First-principles data

NiAl [Pm-3m], randomly distributed C interstitials, 6.1 per 100 lattice sites, begun on the site that a DFT search chose | r²SCAN on PBEsol geometries (remark: the interstitials may not be on their most stable site; many interstitials left their starting site; a cell changed shape, which a film might not allow; not fully relaxed) | g(EF), electronic density of states per atom at the Fermi level 0.35 states/(eV atom)
RuSi [Pm-3m], freestanding [111]-oriented nanowire, 0.56 nm in diameter,, 10 atoms per repeat, as Ru5Si5 | RPBE on rescaled r²SCAN geometries | g(EF), electronic density of states per atom at the Fermi level 0.372 states/(eV atom)
VSi2 [P6222], randomly placed V atoms on Si sites, 3.2 per 100 lattice sites, or 5% of the Si sites | r²SCAN on PBEsol geometries | g(EF), electronic density of states per atom at the Fermi level 0.55 states/(eV atom)
CoAl (amorphous), melt-quenched, begun with parallel moments | PBEsol (remark: a learned potential made the glass) | electronic DOS N(εF) per atom 0.86 states/(eV atom) | energy above the Pm-3m crystal 0.353 eV/atom
ZrSi [Cmcm], random distribution of silicon vacancies, 6.2 per 100 lattice sites, or 12% of the Si sites | LDA on PBEsol geometries | g(EF), electronic density of states per atom at the Fermi level 0.57 states/(eV atom)
CoSi2 [Fm-3m], randomly distributed H interstitials, 2.9 per 100 lattice sites | PBEsol | g(EF), electronic density of states per atom at the Fermi level 0.30 states/(eV atom)
Al8Mo3 [C2/m], antisite disorder, long-range order parameter 0.01, where 1 is ordered and 0 random | r²SCAN on PBEsol geometries (remark: a cell changed shape, which a film might not allow) | g(EF), electronic density of states per atom at the Fermi level 0.49 states/(eV atom) | energy per atom relative to the perfect crystal 0.275 eV/atom
Mo [Im-3m], substrate-free layer, 0.47 nm thick, parallel to the (100) plane, 3 atomic layers | RPBE on rescaled r²SCAN geometries | g(EF), electronic density of states per atom at the Fermi level 1.24 states/(eV atom)
Ti [P63/mmc], randomly placed interstitial O atoms, 3.1 per 100 lattice sites | LDA on PBEsol geometries | g(EF), electronic density of states per atom at the Fermi level 0.95 states/(eV atom)
Cu [Fm-3m], substrate-free layer, 2.27 nm thick, parallel to the (111) plane, 11 atomic layers | PBEsol on rescaled r²SCAN geometries | g(EF), electronic density of states per atom at the Fermi level 0.309 states/(eV atom)
ZrN [Fm-3m], free-standing 0.43 nm diameter [110] nanowire, 4 atoms per repeat, as Zr2N2 | RPBE on rescaled r²SCAN geometries | broadened density of states at the Fermi level (EF in the band gap) 0.0032 states/(eV atom)
Pd2Si [P-62m], randomly placed Pd atoms on Si sites, 12.2 per 100 lattice sites, or 37% of the Si sites | r²SCAN on PBEsol geometries (remark: the lattice partly rebuilt itself on relaxing; a cell changed shape, which a film might not allow) | g(EF), electronic density of states per atom at the Fermi level 0.44 states/(eV atom)
PtAl [P213], free-standing 1.2 nm diameter [100] nanowire, 38 atoms per repeat, as Al19Pt19 | r2SCAN | g(EF), electronic density of states per atom at the Fermi level 0.373 states/(eV atom)
RuAl [Pm-3m], substrate-free layer, 0.75 nm thick, parallel to the (100) plane, 5 atomic layers, both faces Al-terminated, with 5.6 Cl atoms/nm² adsorbed in an ordered layer on the top face | RPBE on rescaled r²SCAN geometries | electronic density of states D(EF) per atom of the conducting material 0.404 states/(eV atom)
NiSi2 [Fm-3m], random distribution of silicon vacancies, 2.9 per 100 lattice sites, or 4% of the Si sites | r²SCAN on PBEsol geometries | g(EF), electronic density of states per atom at the Fermi level 0.22 states/(eV atom)
MoP [P-6m2], freestanding [2-1-10]-oriented nanowire, 0.58 nm in diameter,, 6 atoms per repeat, as Mo3P3 | RPBE on rescaled r²SCAN geometries (remark: functionals differ widely on its moments; its moments gain little, and may vanish with more k-points) | g(EF), electronic density of states per atom at the Fermi level 0.665 states/(eV atom)
WC [P-6m2], oxygen atoms randomly occupying carbon lattice sites, 2.9 per 100 lattice sites, or 6% of the C sites | PBEsol | g(EF), electronic density of states per atom at the Fermi level 0.090 states/(eV atom)
Cu3Al [Pmmn], random distribution of aluminum vacancies, 6.2 per 100 lattice sites, or 25% of the Al sites | LDA on PBEsol geometries | g(EF), electronic density of states per atom at the Fermi level 0.31 states/(eV atom)
HfN [Fm-3m], randomly placed Cl atoms on N sites, 5.8 per 100 lattice sites, or 12% of the N sites | LDA on PBEsol geometries | g(EF), electronic density of states per atom at the Fermi level 0.33 states/(eV atom)
Al3Zr [Pm-3m], random distribution of aluminum vacancies, 5.8 per 100 lattice sites, or 8% of the Al sites | LDA on PBEsol geometries | g(EF), electronic density of states per atom at the Fermi level 0.31 states/(eV atom)
NiSi [Pnma], substrate-free layer, 0.77 nm thick, parallel to the (100) plane, 12 atomic layers, both faces Si-terminated and cut 0.87 Å above the next Ni layer, with 5.4 Cl atoms/nm² adsorbed in an ordered layer on the top face | RPBE on rescaled r²SCAN geometries | electronic density of states D(EF) per atom of the conducting material 0.422 states/(eV atom)
TiSi2 [Fddd], free-standing 0.64 nm thick (001) film, with a the shortest axis and c the longest, 3 atomic layers, with 5.1 N atoms/nm² adsorbed in an ordered layer on the top face | PBEsol on rescaled r²SCAN geometries | electronic density of states D(EF) per atom of the conducting material 0.465 states/(eV atom)
Mo3Si [Pm-3n], free-standing 0.55 nm diameter [100] nanowire, 8 atoms per repeat, as Mo6Si2 | PBEsol on rescaled r²SCAN geometries | g(EF), electronic density of states per atom at the Fermi level 0.745 states/(eV atom)
Al3Ti [I4/mmm], disorder due to antisite defects, D022 structure, long-range order parameter 0.50, where 1 is ordered and 0 random | LDA on PBEsol geometries (remark: a cell changed shape, which a film might not allow) | g(EF), electronic density of states per atom at the Fermi level 0.58 states/(eV atom) | energy per atom relative to the perfect crystal 0.169 eV/atom
Zr4Al3 (amorphous), melt-quenched | r²SCAN on PBEsol geometries (remark: a learned potential made the glass) | electronic DOS N(εF) per atom 0.75 states/(eV atom) | energy above the P6/mmm crystal 0.233 eV/atom
IrSi [Pnma], substrate-free layer, 1.11 nm thick, parallel to the (100) plane, 12 atomic layers, both faces Si-terminated and cut 1.00 Å above the next Ir layer | PBEsol on rescaled r²SCAN geometries | g(EF), electronic density of states per atom at the Fermi level 0.552 states/(eV atom)
TaAs [I41md], substrate-free layer, 1.72 nm thick, parallel to the (100) plane, 10 atomic layers | RPBE on rescaled r²SCAN geometries | g(EF), electronic density of states per atom at the Fermi level 0.267 states/(eV atom)
Re2Al [I4/mmm], randomly placed Al vacancies, 6.2 per 100 lattice sites, or 19% of the Al sites | LDA on PBEsol geometries (remark: a cell changed shape, which a film might not allow) | g(EF), electronic density of states per atom at the Fermi level 0.47 states/(eV atom)
W [Im-3m], randomly placed interstitial H atoms, 6.0 per 100 lattice sites | r²SCAN on PBEsol geometries | g(EF), electronic density of states per atom at the Fermi level 0.44 states/(eV atom)
amorphous Cu20Al80, melt-quenched | LDA on PBEsol geometries (remark: a learned potential made the glass) | electronic DOS N(εF) per atom 0.39 states/(eV atom)
RhSi [Pnma], randomly distributed O interstitials, 6.0 per 100 lattice sites | PBEsol (remark: many defects may have changed form on relaxing) | g(EF), electronic density of states per atom at the Fermi level 0.34 states/(eV atom)
Al2Lu [Fd-3m], disorder due to antisite defects, long-range order parameter 0.76, where 1 is ordered and 0 random | LDA on PBEsol geometries | g(EF), electronic density of states per atom at the Fermi level 0.56 states/(eV atom) | energy per atom relative to the perfect crystal 0.147 eV/atom